Simulation summary

[DFT (PBEsol)] ordered RbBr0.25Cl0.75 in Pm-3m: directional harmonic mean hole mass ⟨1/mh*⟩⁻¹ = 1.488 m_0, Voigt–Reuss–Hill shear modulus = 7.97 GPa, aggregate Young's modulus Y (VRH) = 20.46 GPa, maximum phonon frequency at Γ (simulation cell) = 113.7 1/cm, mixing energy relative to RbCl and RbBr in the Fm-3m structure = 6.749 meV per atom, polycrystalline Poisson's ratio ν (Hill average) = 0.284
[DFT (PBEsol)] B2NAs in P-4m2, +2% biaxial strain in the (100) plane, other dimensions held: strain energy = 12.23 meV per atom, avg. in-plane stress (+ = tension) = 10.09 GPa